Relaxed structures from a DFT study of an adlayer of C2H5 on Al-terminated NiAl(100)

They can include metastable forms and reference structures, such as a clean host or a free molecule. Learned potentials proposed many of the starting structures, and made any amorphous part.

A slab (Al48C12H30Ni36), relaxed in rev-vdW-DF2 with the first 48 atoms held:
126
Lattice="10.3862 0 0 -3.9947 9.5872 0 0 0 25" pbc="T T F"
Al 1.997 0.4 6
Al 5.992 1.198 6
Al -0.399 1.997 6
Al 3.595 2.796 6
Al 7.59 3.595 6
Al 1.198 4.394 6
Al 5.193 5.193 6
Al -1.198 5.992 6
Al 2.796 6.791 6
Al 6.791 7.59 6
Al 0.399 8.389 6
Al 4.394 9.188 6
Ni 0 0 7.44
Ni 3.995 0.799 7.44
Ni 7.989 1.598 7.44
Ni 1.598 2.397 7.44
Ni 5.593 3.196 7.44
Ni -0.799 3.995 7.44
Ni 3.196 4.794 7.44
Ni 7.19 5.593 7.44
Ni 0.799 6.392 7.44
Ni 4.794 7.19 7.44
Ni -1.598 7.989 7.44
Ni 2.397 8.788 7.44
Al 1.997 0.4 8.881
Al 5.992 1.198 8.881
Al -0.399 1.997 8.881
Al 3.595 2.796 8.881
Al 7.59 3.595 8.881
Al 1.198 4.394 8.881
Al 5.193 5.193 8.881
Al -1.198 5.992 8.881
Al 2.796 6.791 8.881
Al 6.791 7.59 8.881
Al 0.399 8.389 8.881
Al 4.394 9.188 8.881
Ni 0 0 10.321
Ni 3.995 0.799 10.321
Ni 7.989 1.598 10.321
Ni 1.598 2.397 10.321
Ni 5.593 3.196 10.321
Ni -0.799 3.995 10.321
Ni 3.196 4.794 10.321
Ni 7.19 5.593 10.321
Ni 0.799 6.392 10.321
Ni 4.794 7.19 10.321
Ni -1.598 7.989 10.321
Ni 2.397 8.788 10.321
Al 3.576 2.811 11.738
Al 7.591 3.597 11.721
Al 1.215 4.381 11.747
Al 6.776 7.599 11.736
Al 0.399 8.389 11.72
Al 4.411 9.174 11.73
Al 2.015 0.389 11.768
Al 5.988 1.201 11.771
Al -0.415 2.015 11.768
Al 5.21 5.181 11.768
Al -1.198 5.988 11.773
Al 2.779 6.802 11.767
Ni 0.043 0.085 13.236
Ni 4.002 0.84 13.24
Ni 7.974 1.568 13.218
Ni 5.582 3.178 13.231
Ni 7.203 5.619 13.232
Ni 0.781 6.366 13.228
Ni -1.604 7.967 13.225
Ni 2.413 8.813 13.23
Ni 1.544 2.303 13.259
Ni -0.782 4.016 13.258
Ni 3.249 4.883 13.259
Ni 4.746 7.101 13.256
Al 7.591 3.593 14.42
Al 0.401 8.398 14.418
Al 4.434 9.148 14.449
Al 3.55 2.843 14.458
Al 1.239 4.356 14.482
Al 6.755 7.628 14.457
Al 2.027 0.366 14.748
Al -0.444 2.011 14.748
Al 2.754 6.813 14.725
Al 5.989 1.179 14.782
Al 5.233 5.179 14.76
Al -1.2 5.99 14.781
H 8.249 0.068 16.626
C 9.636 1.777 16.738
H 3.563 2.253 16.73
C 2.472 6.921 16.715
C 2.291 0.466 16.755
C 6.083 1.547 16.781
H 6.512 4.426 16.767
C 5.587 5.034 16.75
C -1.164 6.313 16.784
H 1.621 7.615 16.835
H 7.087 1.97 16.948
H 5.424 2.418 16.9
H 1.432 5.005 16.928
H 8.887 2.531 17.028
H -0.237 6.883 16.975
H -1.969 7.04 16.987
H 6.332 7.08 17.049
H 5.929 9.211 17.031
H -0.92 9.308 16.978
C 9.162 0.4 17.183
H 1.909 2.573 17.246
H 4.839 4.381 17.232
H 3.317 7.452 17.179
H 1.405 0.106 17.299
C 2.711 1.826 17.304
H 0.147 2.046 17.312
C 2.171 5.632 17.472
H 3.065 5.008 17.596
C 5.81 6.279 17.607
H -0.443 4.436 17.663
H 8.19 4.614 17.715
H 4.81 0.06 17.791
C -1.25 5.169 17.797
C 5.782 0.558 17.912
H 4.863 6.712 17.953
H 2.54 9.352 17.985
H 8.853 0.359 18.243
H 3.063 1.79 18.35
H 1.738 5.808 18.472
H 6.421 6.071 18.501
H -1.182 5.537 18.836
H 5.759 1.073 18.889

A slab (Al48C12H30Ni36), relaxed in rev-vdW-DF2 with the first 48 atoms held:
126
Lattice="10.3862 0 0 -3.9947 9.5872 0 0 0 25" pbc="T T F"
Al 1.997 0.4 6
Al 5.992 1.198 6
Al -0.399 1.997 6
Al 3.595 2.796 6
Al 7.59 3.595 6
Al 1.198 4.394 6
Al 5.193 5.193 6
Al -1.198 5.992 6
Al 2.796 6.791 6
Al 6.791 7.59 6
Al 0.399 8.389 6
Al 4.394 9.188 6
Ni 0 0 7.44
Ni 3.995 0.799 7.44
Ni 7.989 1.598 7.44
Ni 1.598 2.397 7.44
Ni 5.593 3.196 7.44
Ni -0.799 3.995 7.44
Ni 3.196 4.794 7.44
Ni 7.19 5.593 7.44
Ni 0.799 6.392 7.44
Ni 4.794 7.19 7.44
Ni -1.598 7.989 7.44
Ni 2.397 8.788 7.44
Al 1.997 0.4 8.881
Al 5.992 1.198 8.881
Al -0.399 1.997 8.881
Al 3.595 2.796 8.881
Al 7.59 3.595 8.881
Al 1.198 4.394 8.881
Al 5.193 5.193 8.881
Al -1.198 5.992 8.881
Al 2.796 6.791 8.881
Al 6.791 7.59 8.881
Al 0.399 8.389 8.881
Al 4.394 9.188 8.881
Ni 0 0 10.321
Ni 3.995 0.799 10.321
Ni 7.989 1.598 10.321
Ni 1.598 2.397 10.321
Ni 5.593 3.196 10.321
Ni -0.799 3.995 10.321
Ni 3.196 4.794 10.321
Ni 7.19 5.593 10.321
Ni 0.799 6.392 10.321
Ni 4.794 7.19 10.321
Ni -1.598 7.989 10.321
Ni 2.397 8.788 10.321
Al 5.977 1.216 11.733
Al -0.398 1.995 11.73
Al 3.611 2.78 11.737
Al -1.223 5.999 11.738
Al 2.799 6.794 11.713
Al 6.809 7.576 11.743
Al 1.978 0.414 11.771
Al 7.604 3.587 11.772
Al 1.197 4.389 11.769
Al 5.182 5.207 11.768
Al 0.413 8.377 11.759
Al 4.401 9.186 11.776
Ni 3.953 0.703 13.244
Ni 7.978 1.583 13.235
Ni -0.787 4.018 13.233
Ni 3.192 4.764 13.195
Ni 0.789 6.376 13.209
Ni 4.809 7.209 13.243
Ni -1.551 8.078 13.25
Ni 2.406 8.824 13.214
Ni 1.61 2.413 13.257
Ni 5.627 3.298 13.262
Ni 7.124 5.491 13.289
Ni 6.391 9.546 13.252
Al -0.397 1.992 14.442
Al 2.794 6.79 14.403
Al 5.951 1.247 14.453
Al 3.629 2.754 14.461
Al -1.23 6.034 14.453
Al 6.833 7.535 14.472
Al 7.637 3.559 14.745
Al 1.196 4.396 14.747
Al 0.448 8.36 14.744
Al 1.972 0.412 14.757
Al 5.12 5.229 14.804
Al 4.392 9.22 14.762
H 6.094 0.677 16.674
C 8.019 3.522 16.733
H 3.905 4.045 16.661
C 4.819 4.672 16.749
C 1.324 4.805 16.727
H 6.813 8.044 16.684
C 0.726 8.542 16.748
C 4.284 8.813 16.742
C 1.677 0.262 16.753
H 8.949 2.93 16.84
H 2.227 5.437 16.817
H -1.468 5.517 16.846
H 4.935 7.932 16.841
H 3.275 8.393 16.887
H 0.881 0.997 16.963
H 5.617 3.942 16.951
H 0.498 5.494 16.967
H 1.466 7.778 17.044
H 4.421 1.106 17.087
C 5.188 0.329 17.225
H 2.545 0.621 17.325
H 7.257 2.936 17.273
H -1.933 7.747 17.257
H -0.184 8.265 17.295
C -2.743 8.486 17.283
C 8.206 4.875 17.408
H 7.267 5.441 17.451
H 2.216 3.001 17.606
H 9.559 0.667 17.799
H 0.463 3.101 17.8
C 1.386 3.702 17.785
C 8.573 0.191 17.891
H 3.774 6.241 17.89
H 7.838 1.004 17.95
C 4.644 5.574 17.975
H 5.518 6.223 18.145
H 5.491 0.345 18.288
H -3.136 8.517 18.316
H -1.776 4.802 18.433
H 1.52 4.114 18.801
H 4.507 4.975 18.892
H 4.561 9.257 18.865

A slab (Al48C14H35Ni36), relaxed in rev-vdW-DF2 with the first 48 atoms held:
133
Lattice="10.3862 0 0 -3.9947 9.5872 0 0 0 25" pbc="T T F"
Al 1.997 0.4 6
Al 5.992 1.198 6
Al -0.399 1.997 6
Al 3.595 2.796 6
Al 7.59 3.595 6
Al 1.198 4.394 6
Al 5.193 5.193 6
Al -1.198 5.992 6
Al 2.796 6.791 6
Al 6.791 7.59 6
Al 0.399 8.389 6
Al 4.394 9.188 6
Ni 0 0 7.44
Ni 3.995 0.799 7.44
Ni 7.989 1.598 7.44
Ni 1.598 2.397 7.44
Ni 5.593 3.196 7.44
Ni -0.799 3.995 7.44
Ni 3.196 4.794 7.44
Ni 7.19 5.593 7.44
Ni 0.799 6.392 7.44
Ni 4.794 7.19 7.44
Ni -1.598 7.989 7.44
Ni 2.397 8.788 7.44
Al 1.997 0.4 8.881
Al 5.992 1.198 8.881
Al -0.399 1.997 8.881
Al 3.595 2.796 8.881
Al 7.59 3.595 8.881
Al 1.198 4.394 8.881
Al 5.193 5.193 8.881
Al -1.198 5.992 8.881
Al 2.796 6.791 8.881
Al 6.791 7.59 8.881
Al 0.399 8.389 8.881
Al 4.394 9.188 8.881
Ni 0 0 10.321
Ni 3.995 0.799 10.321
Ni 7.989 1.598 10.321
Ni 1.598 2.397 10.321
Ni 5.593 3.196 10.321
Ni -0.799 3.995 10.321
Ni 3.196 4.794 10.321
Ni 7.19 5.593 10.321
Ni 0.799 6.392 10.321
Ni 4.794 7.19 10.321
Ni -1.598 7.989 10.321
Ni 2.397 8.788 10.321
Al 7.579 3.596 11.703
Al 1.212 4.382 11.728
Al 6.776 7.608 11.714
Al 0.398 8.399 11.711
Al 4.415 9.174 11.71
Al 2.018 0.399 11.768
Al 5.977 1.203 11.767
Al -0.39 2.014 11.764
Al 3.566 2.803 11.778
Al 5.203 5.173 11.76
Al -1.189 5.989 11.758
Al 2.78 6.781 11.763
Ni 7.995 1.574 13.145
Ni 0.059 0.099 13.24
Ni 5.524 3.17 13.245
Ni -0.81 4.011 13.22
Ni 7.216 5.636 13.187
Ni 0.791 6.386 13.222
Ni 4.742 7.098 13.214
Ni -1.603 7.976 13.194
Ni 2.413 8.783 13.183
Ni 3.981 0.855 13.27
Ni 1.591 2.317 13.307
Ni 3.241 4.82 13.268
Al 7.559 3.586 14.38
Al 1.206 4.372 14.423
Al 6.751 7.635 14.411
Al 0.407 8.405 14.406
Al 4.426 9.154 14.404
Al 6.023 1.163 14.708
Al 3.57 2.826 14.731
Al 5.262 5.198 14.706
Al -1.201 6.007 14.747
Al 2.012 0.344 14.787
Al -0.469 2.031 14.752
Al 2.792 6.799 14.753
H 8.749 0.691 16.511
C 6.289 1.693 16.647
H 7.273 2.197 16.604
H 1.175 6.591 16.648
H 7.033 7.135 16.591
H 1.836 8.204 16.56
H -1.394 8.261 16.582
H 3.613 0.095 16.68
C 9.627 1.364 16.675
C 3.324 3.009 16.732
H -0.487 4.602 16.694
H 1.859 4.628 16.657
C -1.243 5.407 16.711
C 5.489 5.562 16.691
C 2.132 7.139 16.664
C -1.443 9.359 16.692
H 0.077 0.66 16.805
H 5.577 2.515 16.782
H 1.148 2.991 16.792
H 8.188 4.844 16.755
H 5.359 7.743 16.795
C 1.988 3.622 17.115
H 6.117 4.766 17.13
C 6.045 6.925 17.071
H 3.428 2.026 17.206
H 4.128 3.622 17.152
H 4.506 5.459 17.165
H 7.045 0.044 17.88
C 6.252 0.805 17.89
H 8.593 2.853 17.939
H 5.292 0.273 17.989
C 9.392 2.1 18
C -1.082 6.168 18.034
C 1.985 0.069 18.086
H -0.18 6.796 18.056
C 2.746 6.973 18.057
H 1.864 3.796 18.2
H -1.931 6.828 18.248
H 6.246 7.032 18.153
H 3.696 7.513 18.171
H -2.981 9.165 18.25
H 1.838 1.142 18.27
H -0.094 2.621 18.349
H 2.934 5.919 18.304
H 6.386 1.399 18.811
H 9.111 1.389 18.796
H 2.063 7.362 18.832
H -1.005 5.461 18.878
H -1.328 9.284 18.871

A slab (Al48C14H35Ni36), relaxed in rev-vdW-DF2 with the first 48 atoms held:
133
Lattice="10.3862 0 0 -3.9947 9.5872 0 0 0 25" pbc="T T F"
Al 1.997 0.4 6
Al 5.992 1.198 6
Al -0.399 1.997 6
Al 3.595 2.796 6
Al 7.59 3.595 6
Al 1.198 4.394 6
Al 5.193 5.193 6
Al -1.198 5.992 6
Al 2.796 6.791 6
Al 6.791 7.59 6
Al 0.399 8.389 6
Al 4.394 9.188 6
Ni 0 0 7.44
Ni 3.995 0.799 7.44
Ni 7.989 1.598 7.44
Ni 1.598 2.397 7.44
Ni 5.593 3.196 7.44
Ni -0.799 3.995 7.44
Ni 3.196 4.794 7.44
Ni 7.19 5.593 7.44
Ni 0.799 6.392 7.44
Ni 4.794 7.19 7.44
Ni -1.598 7.989 7.44
Ni 2.397 8.788 7.44
Al 1.997 0.4 8.881
Al 5.992 1.198 8.881
Al -0.399 1.997 8.881
Al 3.595 2.796 8.881
Al 7.59 3.595 8.881
Al 1.198 4.394 8.881
Al 5.193 5.193 8.881
Al -1.198 5.992 8.881
Al 2.796 6.791 8.881
Al 6.791 7.59 8.881
Al 0.399 8.389 8.881
Al 4.394 9.188 8.881
Ni 0 0 10.321
Ni 3.995 0.799 10.321
Ni 7.989 1.598 10.321
Ni 1.598 2.397 10.321
Ni 5.593 3.196 10.321
Ni -0.799 3.995 10.321
Ni 3.196 4.794 10.321
Ni 7.19 5.593 10.321
Ni 0.799 6.392 10.321
Ni 4.794 7.19 10.321
Ni -1.598 7.989 10.321
Ni 2.397 8.788 10.321
Al 7.575 3.615 11.712
Al 1.199 4.377 11.721
Al 5.212 5.178 11.72
Al 0.384 8.392 11.719
Al 4.414 9.189 11.707
Al 2.011 0.395 11.776
Al 5.986 1.177 11.751
Al -0.385 1.998 11.781
Al 3.557 2.795 11.769
Al -1.18 6.002 11.767
Al 2.794 6.788 11.756
Al 6.781 7.618 11.763
Ni 7.986 1.62 13.151
Ni 5.526 3.083 13.195
Ni -0.827 4.006 13.217
Ni 3.206 4.815 13.214
Ni 7.264 5.71 13.228
Ni 0.822 6.377 13.215
Ni 4.783 7.154 13.197
Ni 2.403 8.769 13.181
Ni 0.066 0.038 13.282
Ni 3.981 0.835 13.258
Ni 1.594 2.306 13.326
Ni -1.644 7.993 13.26
Al 7.527 3.63 14.398
Al 1.197 4.361 14.418
Al 5.247 5.144 14.417
Al 0.404 8.385 14.415
Al 4.404 9.192 14.391
Al 6.023 1.146 14.708
Al 3.594 2.84 14.718
Al 2.832 6.793 14.735
Al 6.724 7.605 14.708
Al 2.03 0.373 14.809
Al -0.472 2.032 14.768
Al -1.164 6.017 14.764
H 7.391 2.101 16.535
H 3.735 0.319 16.616
H 8.907 0.679 16.631
C 6.367 1.698 16.631
H 1.909 8.182 16.587
H -1.199 8.427 16.626
C 9.714 1.443 16.721
C 3.505 3.166 16.716
H 1.902 4.633 16.657
H -0.158 4.743 16.657
C -1.042 5.403 16.713
H 4.991 5.762 16.663
H 1.289 6.558 16.714
C 2.233 7.123 16.659
C 6.43 7.401 16.694
C -1.295 9.527 16.708
H 5.738 2.586 16.767
H -1.861 4.661 16.788
H 0.231 0.828 16.86
H 1.351 2.947 16.883
H 6.678 5.234 16.922
H 4.27 3.902 17.009
H 5.691 8.165 16.995
C 2.14 3.665 17.147
C 5.955 6.031 17.152
H -3.032 7.666 17.218
H 3.751 2.25 17.268
H 7.072 0.051 17.891
C 6.306 0.839 17.895
H 5.331 0.341 18.017
C 9.458 2.225 18.016
H 8.53 2.812 17.987
C -0.962 6.168 18.04
H -0.25 7.006 18.011
C 2.971 6.955 17.988
H 3.884 7.565 18.038
C 2.202 0.261 18.123
H -0.119 2.929 18.25
H 2.051 3.873 18.23
H 3.263 5.912 18.169
H 5.738 5.97 18.234
H 2.071 1.338 18.293
H -1.934 6.58 18.343
H -2.755 9.367 18.348
H 6.474 1.446 18.801
H 2.33 7.263 18.834
H 9.377 1.534 18.874
H -0.637 5.496 18.855
H -1.072 9.488 18.878

A slab (Al48C14H35Ni36), relaxed in rev-vdW-DF2 with the first 48 atoms held:
133
Lattice="10.3862 0 0 -3.9947 9.5872 0 0 0 25" pbc="T T F"
Al 1.997 0.4 6
Al 5.992 1.198 6
Al -0.399 1.997 6
Al 3.595 2.796 6
Al 7.59 3.595 6
Al 1.198 4.394 6
Al 5.193 5.193 6
Al -1.198 5.992 6
Al 2.796 6.791 6
Al 6.791 7.59 6
Al 0.399 8.389 6
Al 4.394 9.188 6
Ni 0 0 7.44
Ni 3.995 0.799 7.44
Ni 7.989 1.598 7.44
Ni 1.598 2.397 7.44
Ni 5.593 3.196 7.44
Ni -0.799 3.995 7.44
Ni 3.196 4.794 7.44
Ni 7.19 5.593 7.44
Ni 0.799 6.392 7.44
Ni 4.794 7.19 7.44
Ni -1.598 7.989 7.44
Ni 2.397 8.788 7.44
Al 1.997 0.4 8.881
Al 5.992 1.198 8.881
Al -0.399 1.997 8.881
Al 3.595 2.796 8.881
Al 7.59 3.595 8.881
Al 1.198 4.394 8.881
Al 5.193 5.193 8.881
Al -1.198 5.992 8.881
Al 2.796 6.791 8.881
Al 6.791 7.59 8.881
Al 0.399 8.389 8.881
Al 4.394 9.188 8.881
Ni 0 0 10.321
Ni 3.995 0.799 10.321
Ni 7.989 1.598 10.321
Ni 1.598 2.397 10.321
Ni 5.593 3.196 10.321
Ni -0.799 3.995 10.321
Ni 3.196 4.794 10.321
Ni 7.19 5.593 10.321
Ni 0.799 6.392 10.321
Ni 4.794 7.19 10.321
Ni -1.598 7.989 10.321
Ni 2.397 8.788 10.321
Al 7.575 3.614 11.712
Al 1.199 4.376 11.722
Al 5.211 5.178 11.72
Al 0.384 8.392 11.719
Al 4.414 9.189 11.708
Al 2.011 0.394 11.776
Al 5.986 1.177 11.751
Al -0.384 1.997 11.782
Al 3.557 2.795 11.769
Al -1.18 6.001 11.767
Al 2.794 6.788 11.757
Al 6.781 7.617 11.763
Ni 7.986 1.62 13.152
Ni 5.524 3.083 13.195
Ni -0.827 4.004 13.216
Ni 3.206 4.816 13.216
Ni 7.264 5.71 13.228
Ni 0.822 6.378 13.215
Ni 4.782 7.154 13.198
Ni 2.403 8.77 13.182
Ni 0.066 0.036 13.283
Ni 3.981 0.835 13.259
Ni 1.594 2.305 13.328
Ni -1.643 7.992 13.26
Al 7.527 3.63 14.397
Al 1.196 4.361 14.418
Al 5.247 5.144 14.417
Al 0.404 8.385 14.415
Al 4.404 9.192 14.392
Al 6.022 1.147 14.709
Al 3.593 2.841 14.721
Al 2.83 6.794 14.736
Al 6.724 7.603 14.709
Al 2.03 0.371 14.81
Al -0.471 2.031 14.769
Al -1.164 6.014 14.764
H 7.397 2.101 16.532
H 3.737 0.314 16.617
H 8.906 0.676 16.631
C 6.371 1.704 16.629
H 1.908 8.189 16.585
H -1.197 8.42 16.624
C 9.715 1.438 16.722
C 3.509 3.162 16.721
H 1.907 4.632 16.677
H -0.158 4.736 16.653
C -1.044 5.394 16.712
H 4.988 5.761 16.663
H 1.286 6.565 16.717
C 2.231 7.129 16.66
C 6.432 7.397 16.695
C -1.293 9.52 16.708
H 5.746 2.597 16.761
H -1.862 4.651 16.783
H 0.231 0.82 16.858
H 1.356 2.946 16.893
H 6.674 5.229 16.923
H 4.277 3.896 17.014
H 5.697 8.163 16.999
C 2.146 3.661 17.159
C 5.953 6.028 17.152
H -3.028 7.657 17.218
H 3.758 2.244 17.268
H 7.067 0.061 17.9
C 6.303 0.852 17.897
H 5.326 0.359 18.02
C -0.924 2.216 18.019
H 8.536 2.806 17.992
C -0.965 6.154 18.042
H -0.255 6.993 18.016
C 2.969 6.966 17.989
H 3.884 7.574 18.036
C 2.205 0.252 18.124
H 2.063 3.86 18.245
H 3.26 5.922 18.174
H 5.734 5.967 18.234
H 2.079 1.329 18.297
H -0.113 2.916 18.255
H -1.938 6.563 18.345
H -2.755 9.361 18.347
H 6.471 1.464 18.801
H 2.33 7.277 18.834
H 9.378 1.523 18.874
H -0.639 5.48 18.854
H -1.071 9.473 18.878

A slab (Al48C14H35Ni36), relaxed in rev-vdW-DF2 with the first 48 atoms held:
133
Lattice="10.3862 0 0 -3.9947 9.5872 0 0 0 25" pbc="T T F"
Al 1.997 0.4 6
Al 5.992 1.198 6
Al -0.399 1.997 6
Al 3.595 2.796 6
Al 7.59 3.595 6
Al 1.198 4.394 6
Al 5.193 5.193 6
Al -1.198 5.992 6
Al 2.796 6.791 6
Al 6.791 7.59 6
Al 0.399 8.389 6
Al 4.394 9.188 6
Ni 0 0 7.44
Ni 3.995 0.799 7.44
Ni 7.989 1.598 7.44
Ni 1.598 2.397 7.44
Ni 5.593 3.196 7.44
Ni -0.799 3.995 7.44
Ni 3.196 4.794 7.44
Ni 7.19 5.593 7.44
Ni 0.799 6.392 7.44
Ni 4.794 7.19 7.44
Ni -1.598 7.989 7.44
Ni 2.397 8.788 7.44
Al 1.997 0.4 8.881
Al 5.992 1.198 8.881
Al -0.399 1.997 8.881
Al 3.595 2.796 8.881
Al 7.59 3.595 8.881
Al 1.198 4.394 8.881
Al 5.193 5.193 8.881
Al -1.198 5.992 8.881
Al 2.796 6.791 8.881
Al 6.791 7.59 8.881
Al 0.399 8.389 8.881
Al 4.394 9.188 8.881
Ni 0 0 10.321
Ni 3.995 0.799 10.321
Ni 7.989 1.598 10.321
Ni 1.598 2.397 10.321
Ni 5.593 3.196 10.321
Ni -0.799 3.995 10.321
Ni 3.196 4.794 10.321
Ni 7.19 5.593 10.321
Ni 0.799 6.392 10.321
Ni 4.794 7.19 10.321
Ni -1.598 7.989 10.321
Ni 2.397 8.788 10.321
Al 7.581 3.594 11.72
Al 1.211 4.378 11.728
Al 6.771 7.604 11.715
Al 0.397 8.396 11.699
Al 4.418 9.18 11.713
Al 2.014 0.398 11.763
Al 5.99 1.213 11.768
Al -0.393 2.015 11.77
Al 3.572 2.809 11.777
Al 5.204 5.172 11.763
Al -1.197 5.981 11.756
Al 2.779 6.78 11.76
Ni 0.063 0.104 13.245
Ni 3.995 0.84 13.236
Ni 8.011 1.573 13.195
Ni -0.815 4.005 13.228
Ni 7.208 5.623 13.203
Ni 0.785 6.374 13.203
Ni 4.73 7.092 13.216
Ni -1.611 7.969 13.179
Ni 2.409 8.803 13.156
Ni 1.6 2.314 13.296
Ni 5.532 3.181 13.259
Ni 3.242 4.827 13.279
Al 7.562 3.581 14.422
Al 1.212 4.372 14.425
Al 6.746 7.631 14.407
Al 0.407 8.393 14.379
Al 4.427 9.144 14.403
Al 6.015 1.196 14.72
Al 3.576 2.804 14.698
Al 5.247 5.204 14.728
Al -1.203 6.01 14.737
Al 2.764 6.829 14.743
Al 2.019 0.341 14.776
Al -0.426 2.046 14.788
H 1.429 8.044 16.477
H -1.575 8.165 16.53
C 2.051 7.133 16.647
H 6.941 7.198 16.619
H -0.4 9.443 16.619
C 6.184 0.948 16.726
H 8.741 0.962 16.659
C 9.744 1.427 16.721
C 3.512 2.895 16.694
H -0.334 4.701 16.674
C -1.176 5.419 16.7
C 5.487 5.552 16.715
C -1.494 9.257 16.658
H 6.908 0.118 16.794
H 0.047 0.569 16.754
H 1.41 3.477 16.817
H 8.325 4.75 16.751
H 1.298 6.339 16.763
H 5.244 7.729 16.804
H 4.473 3.305 17.017
H 2.563 4.821 16.954
H 5.254 0.518 17.134
H 3.459 1.886 17.113
H 6.204 4.81 17.104
C 5.962 6.947 17.095
H 7.327 2.785 17.151
C 2.396 3.772 17.228
H 4.542 5.349 17.235
C 6.648 2.073 17.654
H 5.805 2.657 18.043
C -1.09 6.19 18.021
H -0.272 6.925 18.026
C 2.748 7.339 17.996
H 3.499 8.141 17.974
C 2.036 0.006 18.079
C -0.551 2.178 18.054
H -1.163 3.088 18.076
H -2.013 6.736 18.249
H 6.148 7.069 18.177
H 2.038 1.083 18.285
H 0.475 2.473 18.29
H 2.287 3.744 18.329
H 3.257 6.426 18.339
H -2.977 9.227 18.276
H 7.193 1.683 18.528
H 2.016 7.608 18.777
H -1.298 9.119 18.825
H 9.495 1.537 18.885
H -0.911 5.497 18.862

A slab (Al48C16H40Ni36), relaxed in rev-vdW-DF2 with the first 48 atoms held:
140
Lattice="10.3862 0 0 -3.9947 9.5872 0 0 0 25" pbc="T T F"
Al 1.997 0.4 6
Al 5.992 1.198 6
Al -0.399 1.997 6
Al 3.595 2.796 6
Al 7.59 3.595 6
Al 1.198 4.394 6
Al 5.193 5.193 6
Al -1.198 5.992 6
Al 2.796 6.791 6
Al 6.791 7.59 6
Al 0.399 8.389 6
Al 4.394 9.188 6
Ni 0 0 7.44
Ni 3.995 0.799 7.44
Ni 7.989 1.598 7.44
Ni 1.598 2.397 7.44
Ni 5.593 3.196 7.44
Ni -0.799 3.995 7.44
Ni 3.196 4.794 7.44
Ni 7.19 5.593 7.44
Ni 0.799 6.392 7.44
Ni 4.794 7.19 7.44
Ni -1.598 7.989 7.44
Ni 2.397 8.788 7.44
Al 1.997 0.4 8.881
Al 5.992 1.198 8.881
Al -0.399 1.997 8.881
Al 3.595 2.796 8.881
Al 7.59 3.595 8.881
Al 1.198 4.394 8.881
Al 5.193 5.193 8.881
Al -1.198 5.992 8.881
Al 2.796 6.791 8.881
Al 6.791 7.59 8.881
Al 0.399 8.389 8.881
Al 4.394 9.188 8.881
Ni 0 0 10.321
Ni 3.995 0.799 10.321
Ni 7.989 1.598 10.321
Ni 1.598 2.397 10.321
Ni 5.593 3.196 10.321
Ni -0.799 3.995 10.321
Ni 3.196 4.794 10.321
Ni 7.19 5.593 10.321
Ni 0.799 6.392 10.321
Ni 4.794 7.19 10.321
Ni -1.598 7.989 10.321
Ni 2.397 8.788 10.321
Al 2.015 0.39 11.707
Al 1.181 4.403 11.698
Al 5.208 5.18 11.694
Al -1.176 5.974 11.749
Al 2.795 6.8 11.747
Al 4.379 9.198 11.703
Al 6.011 1.185 11.752
Al -0.395 1.987 11.755
Al 3.601 2.798 11.758
Al 7.565 3.604 11.752
Al 6.793 7.584 11.753
Al 0.372 8.412 11.754
Ni 4.053 0.845 13.232
Ni 7.997 1.653 13.221
Ni 1.62 2.393 13.194
Ni 5.6 3.113 13.229
Ni -0.867 3.943 13.184
Ni 3.18 4.815 13.159
Ni 7.255 5.619 13.224
Ni 0.812 6.471 13.205
Ni 4.799 7.174 13.163
Ni -1.61 7.911 13.209
Ni 2.324 8.774 13.213
Ni 6.392 9.571 13.186
Al 2.015 0.377 14.385
Al 1.171 4.41 14.367
Al 5.205 5.174 14.354
Al 4.377 9.18 14.377
Al 6.075 1.157 14.724
Al -0.345 1.985 14.684
Al 3.583 2.873 14.712
Al 7.545 3.647 14.722
Al -1.103 5.944 14.666
Al 2.803 6.82 14.686
Al 6.761 7.615 14.719
Al 0.334 8.447 14.713
H 0.478 4.628 16.262
H -1.403 9.393 16.339
H 5.98 4.595 16.441
H 3.586 9.526 16.38
C -0.487 5.178 16.493
H 3.947 5.528 16.473
C 6.568 0.381 16.591
C 6.76 3.819 16.631
H -1.161 4.324 16.637
C 3.079 6.21 16.6
H -1.171 7.712 16.594
C -0.59 8.645 16.567
H 1.946 9.063 16.613
H 9.472 0.685 16.742
H 4.379 1.743 16.74
C -0.658 1.755 16.661
H 2.645 1.814 16.745
C 3.54 2.457 16.686
H 6.161 2.9 16.686
C 6.676 7.229 16.707
H 8.764 2.268 16.794
H 2.261 5.493 16.788
H 7.521 6.529 16.819
H 5.787 6.586 16.83
H 4.083 7.796 17.728
C 0.262 2.111 17.827
H 0.664 3.129 17.756
C -0.214 5.831 17.843
H 0.614 6.541 17.786
H -2.872 8.946 17.791
H 1.124 1.433 17.894
C 3.567 3.322 17.946
C 3.32 7.023 17.866
C 6.705 8.213 17.876
C 6.669 0.942 18.012
H 4.423 4.01 17.972
C 7.306 4.118 18.034
H 5.771 8.784 17.966
C -0.15 8.984 17.995
H 4.006 0.469 18.13
H 7.571 1.545 18.147
H 2.66 3.932 18.054
H 7.561 5.175 18.159
H -1.088 6.378 18.223
H 2.41 7.535 18.205
H 5.813 1.574 18.288
H 8.207 3.54 18.287
H 0.779 8.484 18.288
H 0.044 5.075 18.606
H 3.65 6.376 18.699
H -0.918 8.676 18.725
H 6.716 0.125 18.752
H -0.267 2.036 18.796
H 6.551 3.877 18.802
H 6.84 7.685 18.838
H 3.63 2.691 18.852
